With DFT-r2SCAN, we obtain for FeCd<sub>2</sub> (Cmcm) (on the lattice of FeZn2) a magnetization M of 0.80 μ_B/atom. With DFT-r2SCAN, we obtain for Cr<sub>2</sub>RuIr<sub>5</sub> (I4/mmm) (remark: doubtful) a magnetization M of 0.27 μ_B/atom. With DFT-r2SCAN, we obtain for B2 FeAl a magnetization M of 0.38 μ_B/atom. With r²SCAN-L, we obtain for ScMn<sub>5</sub> (F-43m) (remark: not the ground state) a magnetization M of 2.87 μ_B/atom. With DFT-PBEsol, we obtain for Co<sub>3</sub>Ag<sub>2</sub>Ru<sub>3</sub> (P3m1) (remark: not the ground state) a magnetization M of 0.48 μ_B/atom. Calculations on BaTiMnAs<sub>2</sub>O (Pmmm) with DFT-HSE06 yield a magnetization M of 0.79 μ_B/atom. Calculations on hexagonal Mn<sub>3</sub>Ge (+2.4% biaxial strain in the (0001) plane) with r²SCAN-L yield a magnetization M of 2.44 μ_B/atom. In experiments on unstrained Mn3Ge (D0_22, I4/mmm), the saturation moment per atom is 0.23 μB (298 K, composition Mn3.4Ge). Calculations on BaIrCl<sub>6</sub> (R-3m) with DFT-PBEsol yield a magnetization M of 0.10 μ_B/atom.